We ran r2SCAN on trigonal rubidium hexafluorohafnate (P-3m1, #164) and found that its electron Frohlich coupling is 6.36 and its mean longitudinal polar phonon is 32 meV.